Crystal	Symmetry	Theory	Result
TlCdGaF6	Imma	DFT-r2SCAN	quadrupole coupling size (Ga) 22.4 MHz; highest NQR line (Ga) 11.2 MHz
VNi4Cu3	I4/mmm	DFT-r2SCAN	quadrupole coupling size (Ni) 9.88 MHz; highest NQR line (Ni) 5.04 MHz
LaNi2Ag3	P6/mmm	DFT-r2SCAN	quadrupole coupling size (Ni) 4.36 MHz; highest NQR line (Ni) 2.18 MHz; field gradient Vzz (Ag) 9.75 ×10²¹ V/m²; field gradient's asymmetry (Ag) 0.71
SrNiAs	P63/mmc	DFT-r2SCAN	quadrupole coupling size (As) 16.9 MHz; highest NQR line (As) 8.44 MHz
SrCaMg2Sn2	P3m1	DFT-r2SCAN	quadrupole coupling size (Ca) 0.072 MHz; highest NQR line (Ca) 0.015 MHz
Sr2Pt4GaAl3	P-4m2	DFT-r2SCAN	quadrupole coupling size (Ga) 3.74 MHz; highest NQR line (Ga) 1.87 MHz
SrLaCu2Si2	P-3m1	DFT-r2SCAN	quadrupole coupling size (La) 18.1 MHz; highest NQR line (La) 3.89 MHz; field gradient Vzz (Cu) 6.26 ×10²¹ V/m²; field gradient's asymmetry (Cu) 0.00; quadrupole coupling size (Cu) 33.3 MHz; highest NQR line (Cu) 16.6 MHz
SrCa2BN3	P4/mmm	DFT-r2SCAN	quadrupole coupling size (Ca) 0.198 MHz; highest NQR line (Ca) 0.042 MHz; field gradient Vzz (B) -3.57 ×10²¹ V/m²; field gradient's asymmetry (B) 0.00; quadrupole coupling size (B) 3.51 MHz; highest NQR line (B) 1.75 MHz
Cu2MgAlS4	I-42m	DFT-r2SCAN	quadrupole coupling size (Mg) 1.93 MHz; highest NQR line (Mg) 0.580 MHz; field gradient Vzz (Al) -0.49 ×10²¹ V/m²; field gradient's asymmetry (Al) 0.00; quadrupole coupling size (Al) 1.74 MHz; highest NQR line (Al) 0.522 MHz
Zr4In2BN	P-3m1	DFT-r2SCAN	quadrupole coupling size (B) 0.183 MHz; highest NQR line (B) 0.092 MHz; field gradient Vzz (N) -0.59 ×10²¹ V/m²; field gradient's asymmetry (N) 0.00; quadrupole coupling size (N) 0.290 MHz; highest NQR line (N) 0.218 MHz
Ba2Pt6ZnAs	C2/m	DFT-r2SCAN	quadrupole coupling size (Zn) 27.1 MHz; highest NQR line (Zn) 8.02 MHz; field gradient Vzz (As) 4.52 ×10²¹ V/m²; field gradient's asymmetry (As) 0.72; quadrupole coupling size (As) 34.0 MHz; highest NQR line (As) 18.4 MHz
Sc2Zn15In2	R-3m	DFT-r2SCAN	quadrupole coupling size (In) 160 MHz; highest NQR line (In) 26.7 MHz